Calculated properties

| formula | space group | system | method | surface energy γ [J/m^2] |
|---|---|---|---|---|
| RhBi3 | Pnma, orthorhombic | (101)-oriented surface, terminated by Bi over Bi, Bi and Bi | r2SCAN+rVV10 | 0.41 |
| SrPd5 | P6/mmm, hexagonal | (10-11)-oriented surface, terminated by half a plane of Pd over Pd and SrPd2 | r²SCAN | 1.46 |
| Hf5Si3N | P6_3/mcm, hexagonal | (10-10)-oriented surface, terminated by Si over Hf | r²SCAN | 2.17 |
| CdTlSb | Pnma | (001) surface, ending in Tl over CdSb | r2SCAN+rVV10 | 0.52 |
| alpha-FeSO4 | - | (001)-oriented surface, terminated by half a plane of Fe over O | r2SCAN+U | 0.74 |
| CsCl-type CsI | - | (211)-oriented surface, terminated by CsI over CsI | r2SCAN+rVV10 | 0.23 |
| A15 V3Co | - | (100)-oriented surface, terminated by half a plane of V over V2Co | r²SCAN | 3.25 |
| Cu2InAlS4 | I-42m | (100) surface, ending in 2 S over Cu2InAl | r²SCAN | 0.96 |
| LaMgFe2Al7 | Pbam, orthorhombic | (010)-oriented surface, terminated by Al over LaAl2 | r²SCAN | 1.60 |
| Ba2NbO4 | I4/mmm, tetragonal | (101)-oriented surface, terminated by half a plane of O over Ba | r²SCAN | 0.90 |
| InCrO4 | Cmcm, orthorhombic | (112)-oriented surface, terminated by O over O, O, O and Cr | r2SCAN+U | 0.72 |
| zinc-blende InN | - | (110)-oriented surface, terminated by InN over InN | r²SCAN | 1.53 |